First-principles data

crystal; functional; C-H distance in the transition state (breaking bond) [Å]; H-O distance in the transition state (forming bond) [Å]; magnitude of the transition state's imaginary frequency (rigid slab) [cm-1]; net Bader charge on the adsorbate in the transition state [e]; zero-point correction to the forward barrier [eV]
step from cyclo[CCHCHCHCHCH]* and O* (initial state) to cyclo[CCCHCHCHCH]* and OH* (final state) on the Ru(101̄1) facet; rev-vdW-DF2; 1.60; 1.32; 1648; -1.37; -0.14